Simulation summary

Compound  Symmetry  Case  Functional  Remark  Result
Sr2HfTiO6  #38  ε_[010] = -3%, uniaxial  DFT (PBE)  -  energy relative to the unstrained cell 8.797 meV/atom; uniaxial stress, positive in tension -6.891 GPa
Ni2Pt2GeSi3  Pm  at 10 GPa  DFT (PBEsol)  -  density of states within about 0.4 eV of the Fermi level 0.265 states/eV per atom
RuWO5  #38  -  DFT (r2SCAN)  doubtful: it includes the strain energy of another functional's geometry  formation energy -1.71 eV/atom
InAlO3  #167  -  DFT (PBEsol)  -  bulk modulus 197 GPa